DFT results

crystal  system  theory  remark  ¹⁷O NMR quadrupolar coupling parameter C_Q [MHz]
amorphous form of InGaZnO₄  O atom (bonded to 1 In, 1 Ga and 1 Zn; 3.46 Å from the defect) at an O vacancy (charge 0; the missing O was bonded to 2 In, 1 Ga and 1 Zn; nearest metals In at 1.9 Å, Zn at 2.0 Å, Ga at 2.0 Å, In at 2.1 Å and Zn at 3.3 Å)  HSE06 on r²SCAN geometries  such values missed their lab check; a learned potential made the glass  4.90
amorphous In-Ga-O with In:Ga = 3:1  O atom (bonded to 1 In and 2 Ga at 1.82 to 2.15 Å) (the lower in coupling of 2 such), no defects, quench #4  LAK on r²SCAN geometries  such values missed their lab check; a learned potential made the glass  -5.13
amorphous multicomponent oxide with In, Ga and Zn cations in a mole ratio of 2:1:1  O atom (bonded to 1 Ga and 3 Zn at 1.89 to 2.04 Å), no defects, quench #4  r²SCAN with semicore states  such values missed their lab check; a learned potential made the glass  -3.00
amorphous In-Ga-Zn oxide (In:Ga:Zn = 1:3:2)  O atom (bonded to 2 Ga and 1 Zn at 1.86 to 1.98 Å), defect-free, quenched sample 5  r²SCAN with semicore states  such values missed their lab check; a learned potential made the glass  5.30
amorphous In-Ga-Zn oxide (In:Ga:Zn = 5:1:3)  O atom (bonded to 3 In and 1 Zn; 3.94 Å from the defect) at interstitial H (charge +1; as a hydroxyl; nearest metals Zn at 2.3 Å, In at 2.6 Å, In at 2.7 Å, In at 2.7 Å and Zn at 3.0 Å)  LAK on r²SCAN geometries  such values missed their lab check; a learned potential made the glass  -2.12
amorphous In-Ga-Zn oxide (In:Ga:Zn = 1:4:1)  O atom (bonded to 4 Ga at 1.95 to 2.12 Å), defect-free, quenched sample 2  HSE06 on r²SCAN geometries  such values missed their lab check; a learned potential made the glass  3.25
amorphous multicomponent oxide with In, Ga and Zn cations in a mole ratio of 2:2:1  O atom (bonded to 2 In, 1 Ga and 1 Zn; 2.66 Å from the defect) at interstitial H (charge -1; as a hydroxyl; nearest metals Ga at 2.3 Å, Ga at 2.8 Å, In at 2.9 Å, Zn at 2.9 Å and In at 3.3 Å)  HSE06 on r²SCAN geometries  such values missed their lab check; a learned potential made the glass; metals trap two of the electrons, and in HSE06 such forms are almost never as stable as charge +1; includes a lasting rearrangement of the glass  3.25